Simulation summary

r2SCAN meta-GGA run on film of Pd3Zn on SiO2 (remark: a learned potential made the glass) finished: effective work function of the metal on the dielectric = 4.790 eV, vacuum work function of the electrode cleaved from the insulator = 4.743 eV, ideal work of separation with unrelaxed surfaces = 0.457 J m⁻²
r2SCAN meta-GGA run on film of crystalline NbWC2 on HfO2, with 7 interfacial O atoms per nm² (remark: a learned potential made the glass; this method failed its lab check) finished: effective work function of the metal on the dielectric = 4.522 eV
r2SCAN meta-GGA run on film of crystalline Mo3HfN4 on HfO2, with 4.5 interfacial O atoms per nm² (remark: a learned potential made the glass; this method failed its lab check) finished: effective work function of the metal on the dielectric = 4.824 eV
r2SCAN meta-GGA run on film of Al3Cu on SiO2 (remark: a learned potential made the glass) finished: effective work function of the metal on the dielectric = 3.757 eV, vacuum work function of the electrode cleaved from the insulator = 4.154 eV, ideal work of separation with unrelaxed surfaces = 0.653 J m⁻²
r2SCAN meta-GGA run on film of Al3Ni on ZrO2 (remark: a learned potential made the glass; this method failed a lab check: effective work function on HfO₂) finished: effective work function of the metal on the dielectric = 3.654 eV
r2SCAN meta-GGA run on crystalline Nb3HfC4 on amorphous Al2O3 with 2 O/nm² between them (remark: a learned potential made the glass; this method failed its lab check) finished: effective work function of the metal on the dielectric = 5.200 eV
r2SCAN meta-GGA run on film of Mn3Hf on ZrO2 (remark: a learned potential made the glass; this method failed a lab check: effective work function on HfO₂) finished: effective work function of the metal on the dielectric = 3.837 eV
r2SCAN meta-GGA run on film of WSi on Al2O3 (remark: a learned potential made the glass; this method failed a lab check: effective work function on HfO₂) finished: effective work function of the metal on the dielectric = 4.170 eV
r2SCAN meta-GGA run on crystalline MoZrC2 on amorphous ZrO2 (remark: a learned potential made the glass; this method failed its lab check) finished: effective work function of the metal on the dielectric = 4.144 eV
r2SCAN meta-GGA run on film of Sc3Be on SiO2 (remark: a learned potential made the glass) finished: effective work function of the metal on the dielectric = 3.435 eV, vacuum work function of the electrode cleaved from the insulator = 3.062 eV, ideal work of separation with unrelaxed surfaces = 4.360 J m⁻²
r2SCAN meta-GGA run on film of crystalline Pd on ZrO2, with 2 interfacial O atoms per nm² (remark: a learned potential made the glass; this method failed its lab check) finished: effective work function of the metal on the dielectric = 5.496 eV
r2SCAN meta-GGA run on film of RuSn on Al2O3 (remark: a learned potential made the glass; this method failed a lab check: effective work function on HfO₂) finished: effective work function of the metal on the dielectric = 4.369 eV
r2SCAN meta-GGA run on film of W3Ni on HfO2 (remark: a learned potential made the glass; this method failed a lab check: effective work function on HfO₂) finished: effective work function of the metal on the dielectric = 3.965 eV
r2SCAN meta-GGA run on film of crystalline PtW on HfSiO4, with 4.5 interfacial O atoms per nm² (remark: a learned potential made the glass; this method failed its lab check) finished: effective work function of the metal on the dielectric = 5.224 eV
r2SCAN meta-GGA run on Co3Mo on amorphous HfO2 (remark: a learned potential made the glass; this method failed a lab check: effective work function on HfO₂) finished: effective work function of the metal on the dielectric = 4.182 eV
r2SCAN meta-GGA run on film of largely disordered Ag3Ru on Al2O3, with 7 interfacial O atoms per nm² (remark: a learned potential made the glass; this method failed its lab check) finished: effective work function of the metal on the dielectric = 6.162 eV